{"formula": "cubic PbTe2", "sg": "#205", "case": "neutral Vac_Pb, 24-atom cell, Pb-rich", "xc": "r²SCAN+rVV10+SOC", "formation energy E_f [eV]": 1.44}
{"formula": "monoclinic TiTa3NbC4", "sg": "#8", "xc": "PET-OMat-S (machine-learned potential)", "volume per atom [Å3/atom]": 12.3}
{"formula": "Ti6InGaO2", "sg": "Amm2", "xc": "PBEsol+DMFT", "maximum long-time d-shell magnetic moment in the paramagnetic phase [μB]": 0.255, "maximum instantaneous local moment of a d shell [μB]": 1.653, "quasiparticle mass enhancement factor m*/mb": 1.276}
{"formula": "IrSn", "sg": "P-3m1", "case": "Si substituting for Sn, 1 in 18", "xc": "r²SCAN+rVV10", "density of electronic states g(E) within roughly 0.4 eV on either side of the Fermi level [states/eV per atom]": 0.352}
{"formula": "monoclinic BaCuSn", "sg": "#12", "case": "(110) facet, 8.3 Å film", "xc": "HSE06 hybrid DFT", "workfunction [eV]": 3.95}
{"formula": "rhombohedral K4RuN6O12", "sg": "#148", "case": "neutral Ru_i, 46-atom cell, from the pure elements", "xc": "HSE06 hybrid DFT", "remark": "doubtful: it includes the strain energy of another functional's geometry", "formation energy E_f [eV]": 2.49}
{"formula": "K2AgNiBr6", "sg": "R-3", "xc": "HSE06 hybrid DFT", "magnetization M [μB/atom]": 0.10}
{"formula": "hexagonal Hf2TiAl3", "sg": "#194", "case": "(10-10) facet, 9.2 Å film", "xc": "HLE17", "workfunction [eV]": 4.47}
{"formula": "cubic ScCu2Al", "sg": "#225", "case": "neutral Al_Cu, 32-atom cell, from the pure elements", "xc": "DFT (PBEsol)", "formation energy E_f [eV]": 0.27}
{"formula": "beta-Nb2C", "sg": "#162", "case": "(10-10) facet, 10.9 Å film", "measured": "bulk NbC0.5 (alloy, orthorhombic): band gap 0 eV (a metal, no gap)", "xc": "rev-vdW-DF2", "calculated energy gap [eV]": 0.00}
{"formula": "LaRhNiSi2", "sg": "P4/nmm", "xc": "DFT (PBEsol)", "volume per atom [Å3/atom]": 16.4}
{"formula": "tetragonal NpPd2Ge2", "sg": "#139", "case": "(100) facet, 4.1 Å film", "xc": "PBEsol+SOC", "magnetization M [μB/atom]": 0.76}
{"formula": "orthorhombic Sr3Zn2Sn2", "sg": "#71", "xc": "HSE06 hybrid DFT", "remark": "doubtful: it includes the strain energy of another functional's geometry", "ΔHf [eV per atom]": -0.54}
{"formula": "orthorhombic CsZnAgS2", "sg": "#67", "xc": "MACE-MPA-0+D3(BJ) (machine-learned potential)", "ΔHf [eV per atom]": -0.82}
{"formula": "CsNa2As", "sg": "Pmmn", "case": "neutral As vacancy, 32-atom cell, from the pure elements", "xc": "PET-OMat-S (machine-learned potential)", "formation energy E_f [eV]": 2.28}
{"formula": "hexagonal MgNi6P4", "sg": "#187", "xc": "DFT (PBEsol)", "volume per atom [Å3/atom]": 11.7}